{"formula": "zinc-blende GeSi", "sg": "F-43m", "case": "Ni dopant on a Si site (Ni_Si), an ordered alloy, charge -2, spin 1, about C3v symmetry, nucleus: Si with 4 Ge at 2.38 to 2.41 Å, 4.02 Å from the atom with the most spin, mean of 3 alike", "xc": "PBEsol on HSE06 geometries", "remark": "not a gapped ground state in this method; rough, as it's sensitive to the k-mesh; the isotropic part lacks core polarization", "isotropic ²⁹Si hyperfine coupling a [MHz]": -5.89, "axial ²⁹Si hyperfine coupling b (A∥ = a + 2b) [MHz]": -1.43}
{"formula": "alpha-quartz O2Si", "sg": "P3_221", "case": "complex formed by a S dopant on an O site and a N dopant on an O site (S_O–N_O), charge 0, spin 1/2, about C1 symmetry, nucleus: Si with 3 O at 1.60 to 1.61 Å and 1 S at 2.09 Å, 4.33 Å from the atom with the most spin", "xc": "HSE06", "remark": "the isotropic part lacks core polarization", "isotropic ²⁹Si hyperfine coupling a [MHz]": -4.34, "axial ²⁹Si hyperfine coupling b (A∥ = a + 2b) [MHz]": -1.27}